Calculated properties

Q: What does HSE06 give for MgZn5S4Se2 (space group P3m1) (under 1 GPa)?
A: The calculated electronic band gap is 2.77 eV.

Task: estimate the DD-r2SCANH+SOC result for C3H9In (space group P42/n) (under 3 GPa).
Answer: calculated electronic band gap 6.07 eV

Task: estimate the M11 result for PbF4 (space group I-43m) (at 2 GPa).
Answer: calculated electronic band gap 6.59 eV

Task: estimate the HISS result for SrAg2Te2 (space group I4/mmm).
Answer: calculated electronic band gap 1.58 eV

Q: What does PBE0 give for Si3As4 (space group P-43m) (-4.5% strain along [111], no Poisson relaxation)?
A: The calculated electronic band gap is 1.32 eV.

Task: estimate the HSE06 result for Y2AlBN4 (space group P-6m2).
Answer: calculated electronic band gap 0.00 eV

Task: estimate the HSE06 result for Pb2C (space group Fm-3m).
Answer: calculated electronic band gap 0.00 eV

Task: estimate the r2SCAN+D3(BJ) result for CsGeO6Cl (space group P312) (+0.8% uniaxial strain along [11-20]).
Answer: calculated electronic band gap 2.74 eV